rev-vdW-DF2 gives solid Hf(C5H4tBu)2Cl2 (molecular crystal, space group P21, 2 formula units per primitive cell, hypothetical packing copied from the Ti analogue) (remark: this method missed its lab check on differences between like compounds; this functional's sublimation energies depend on the pseudopotentials) a sublimation energy at 0 K without ZPE of 142.1 kJ/mol, a ΔH_subl at 298 K (est., static energy less 2RT) of 137.1 kJ/mol, a crystal dissociation energy into unrelaxed monomers of 146.3 kJ/mol and a negative of the monomer deformation energy in the crystal (−E_def) of -4.2 kJ/mol.
r²SCAN gives an O atom (bonded to 1 In, 2 Ga and 1 Zn; 3.91 Å from the defect) at an O vacancy (charge 0; the missing O was bonded to 2 In and 2 Zn; nearest metals In at 2.1 Å, In at 2.1 Å, Zn at 2.5 Å, Zn at 2.6 Å and Ga at 3.7 Å) in amorphous InGaZnO4 of low density (5.24 g/cm³) (remark: not checked against measurements; a learned potential made the glass; includes a lasting rearrangement of the glass; with the core hole its sign may differ) an O 1s binding energy shift without final-state effects, relative to the O average in the defect-free film of 0.29 eV and an initial-state ΔBE(O 1s) vs. the same atom without the defect of -0.47 eV.
rev-vdW-DF2 with HSE06 band edges predicts that C on O's site in Dy2O3 (space group Ia-3) (with the pure elements as reservoirs) (remark: the guest's 4f shell is frozen; not checked against measurements) has a midgap formation energy of 8.93 eV and a ground-state defect charge for EF − EV = Eg/2 of 2 e.
PBE0-D3(BJ)//ωB97X-D3(BJ) gives gaseous RhBr2 (name: rhodium dibromide) (remark: the doublet is spin-contaminated, so the true gap may differ much) an electronic energy of the S = 1/2 state relative to the S = 3/2 state of 0.35 eV.
r²SCAN on r²SCAN+rVV10 geometries gives a Hf atom (in C7H11HfO2; bonded to 2 O and 5 C, and to O of the surface) of the adsorbed product of the step O-Hf(MeCp)2(OMe)* + H2O → O-Hf(MeCp)(OH)(OMe)* + MeCpH (earlier: Hf(MeCp)2Me(OMe) binds at O-H and loses Me as CH4) on α-cristobalite SiO2(101) with 4.9 single silanols per nm² (coverage 0.61 per nm²) (remark: the product may have lower forms) a ground-state Bader charge of Hf of 2.48 e, a Bader charge on core-ionised Hf, counting the hole's positive charge of 2.54 e and a change in adsorbate Bader electron population from the ground state to the core-hole state (overestimates electron transfer) of 0.22.
r²SCAN+rVV10 predicts that the reaction SiH2Cl* → SiH2* + Cl* (further dissociation; following SiH2Cl2 → SiH2Cl* + Cl*; the grafted Si is bonded to three Ru of the surface) on pristine Ru(0001) surface (1.01 nm² surface cell) (remark: not checked against measurements; a ligand had already left the adsorbed group, unlike in the equation; the starting fragment isn't quite the equation's) has a reaction energy (negative = exothermic) of -0.33 eV and a ΔE to the best-site product found of -0.53 eV.
a collision-limit estimate on PBE0-D3(BJ) gives the gas-phase reaction MnCp2 → MnCp + Cp (remark: not checked against measurements; a ground state's spin is unsure) an upper bound on log10(k∞/s⁻¹) at 200 °C of -13.0, an upper bound on log10(k∞/s⁻¹) at 300 °C of -7.5 and an upper bound on log10(k∞/s⁻¹) at 400 °C of -3.7.
r²SCAN+rVV10 predicts that rearranged bare β-Si3N4(0001) after 3-for-1 replacement of nitrogen by chlorine (4.0 N replaced per nm²) (1.50 nm² surface cell) (remark: a rebuilt layer, which a real surface needn't reach; from a provisional projection) has a mean ICOHP per Cl–Si bond, added Cl with 1 Si neighbours of -7.85 eV and an avg. Cl-Si bond order from ICOBI, added Cl on 1 Si of 0.89.
LDA gives layered hexagonal GaN doped with 8.33 cat% La, held flat (wz (0001) in-plane lattice, ε∥ = +3%, 1 SQS, Ga44La4N48) (remark: not checked against measurements) a cell length a of 3.319 Å and a c-axis length of 4.846 Å.
transition-state theory on HSE06-D3(BJ)//r²SCAN+rVV10 gives the reaction N-H* + Hf(NMe2)4 → N-Hf(NMe2)3* + HNMe2 (first ligand exchange) on aminated monoclinic HfO2(001), with 3.8 bridging NH2 and 3.8 bridging OH per nm² (1.06 nm² cell) (remark: r2SCAN+rVV10 missed its lab check on barriers) a lg(k/s⁻¹), adsorbed state → TS, at 100 °C of 5.8, a lg(k/s⁻¹), adsorbed state → TS, at 200 °C of 7.2, a lg(k/s⁻¹), adsorbed state → TS, at 300 °C of 8.2 and a lg(k/s⁻¹), adsorbed state → TS, at 400 °C of 8.9.
rev-vdW-DF2 gives Cl in place of one Mo atom 4.6 Å below the Mo/Si-terminated tetragonal MoSi2(110) surface (Cl relaxes off the site) a Cl height above the topmost atoms of the clean surface of -4.03 Å, a Cl displacement from the ideal lattice site of 0.92 Å, a r(Cl–nearest Si) of 2.33 Å, a r(Cl–nearest Mo) of 2.54 Å, a q_Bader(Cl) of -0.88 e and a maximum displacement of the host atoms of 0.49 Å.
r²SCAN predicts that a molybdenum substitutional on zirconium in baddeleyite (zirconium oxide) (total magnetic moment 2 μB for q = 0 and 3 μB for q = -1) (remark: such values missed their lab check) has a Franck–Condon relaxation energy in charge state 0 after a vertical transition from charge state -1 of 1.19 eV, a S (q = 0, from the q = -1 geometry) of 28, an effective phonon energy at charge 0, 0/-1 configuration coordinate of 37 meV and an effective phonon energy at charge -1, 0/-1 configuration coordinate of 29 meV.